Formula, Symmetry, System, Method, Remark, Surface energy σ [J m⁻²]
Sc3IrO (10-10) surface, R-3c, 7.0 Å thick layer, r²SCAN, -, 1.4
Li2TlCl3, Immm, "(010) surface, 10.2 Å film", HSE, -, 0.1
RhNiCuGa (110) surface, F-43m, 8.2 Å thick layer, HSE, doubtful: it includes the strain energy of another functional's geometry, 1.8
MgPdAuZn (110) surface, F-43m, 8.8 Å thick layer, r2SCAN+SOC, -, 1.1
Ti2MoSb (110) surface, P4/mmm, 7.2 Å thick layer, HISS, doubtful: it includes the strain energy of another functional's geometry, 1.6
Ti2WNi (110) surface, P4/mmm, 4.4 Å thick layer, r²SCAN, -, 2.3
LaCu2Zn4 (101) surface, I4/mmm, 12.1 Å thick layer, r²SCAN, -, 1.4
Ru2CuO6 (100) surface, P42/mnm, 6.7 Å thick layer, MACE-MPA-0 (machine-learned potential), -, 0.8
ScZr2In3 (100) surface, Cmmm, 13.2 Å thick layer, optB88-vdW, doubtful: it includes the strain energy of another functional's geometry, 1.3
In2PSb, Cm, "(010) surface, 4.4 Å film", r²SCAN, -, 0.4
GaAl2P2Sb (100) surface, I-4m2, 6.0 Å thick layer, GGA-PBEsol, -, 0.8
Ru2Ni, Cmcm, "(001) surface, 8.4 Å film", HSE, doubtful: it includes the strain energy of another functional's geometry, 2.5
lithium hexafluorostannate (Li2SnF6), P42/mnm, "(001)-oriented surface, 9.2 Å thick layer", MS-PBEl, doubtful: it includes the strain energy of another functional's geometry, 0.2
Mg2Y3Ag (110) surface, P4/mmm, 5.2 Å thick layer, r²SCAN, -, 1.1
half-Heusler CaAuBi (110) surface, -, 19.4 Å thick layer, vdW-DF-cx, doubtful: it includes the strain energy of another functional's geometry, 0.8
NbCuTe2 (010) surface, P21/m, 5.7 Å thick layer, r2SCAN+SOC, doubtful: it includes the strain energy of another functional's geometry, 0.5
W2RuPt (100) surface, I4/mmm, 3.9 Å thick layer, r2SCAN+SOC, -, 3.2
ordered CdS0.6Se0.4 (100) surface, Immm, 7.7 Å thick layer, PET-MAD-S 1.6 (machine-learned potential), -, 0.6
Sc6Sb3AsSe2 (010) surface, C2/m, 5.9 Å thick layer, vdW-DF-cx, doubtful: it includes the strain energy of another functional's geometry, 1.2
Mg7Pd2Ag (11-20) surface, P3m1, 6.9 Å thick layer, HSE, doubtful: it includes the strain energy of another functional's geometry, 0.8
Mg2IrSi2, P4/mbm, "(100) surface, 9.3 Å film", r2SCAN+SOC, -, 1.7
Mg2MnGaN4 (110) surface, Pmn21, 8.5 Å thick layer, HSE, -, 1.3
MnFe3CoNi (110) surface, P4mm, 5.2 Å thick layer, r²SCAN, doubtful: it includes the strain energy of another functional's geometry, 1.8
KLiCu2Cl4 (001) surface, I222, 12.0 Å thick layer, r²SCAN, -, 0.1
LiEuO2 (100) surface, Pnma, 11.3 Å thick layer, r²SCAN, -, 1.2
YWN3, Ama2, "(100) surface, 7.5 Å film", GGA-PBEsol, -, 1.4
Ir2Rh7 (11-20) surface, P-31m, 7.0 Å thick layer, HSE, doubtful: it includes the strain energy of another functional's geometry, 2.7
Ag4Zn3 (100) surface, I4/mmm, 6.1 Å thick layer, GGA-PBEsol, "doubtful: the cells may differ in a second way, such as a distortion that only some of them made, so their differences needn't come from the stated change", 1.2
Na2LiPSe4 (100) surface, I-4, 3.6 Å thick layer, r2SCAN+D3(BJ), doubtful: it includes the strain energy of another functional's geometry, 0.4
MnCo8 (001) surface, I4/mmm, 5.2 Å thick layer, PET-OMat-S (machine-learned potential), -, 2.5
W4Ni9, R-3m, "(10-11) surface, 7.9 Å film", HSE, doubtful: it includes the strain energy of another functional's geometry, 2.6
Cd2HgTe3, Imm2, "(010) surface, 20.7 Å film", r²SCAN, -, 0.3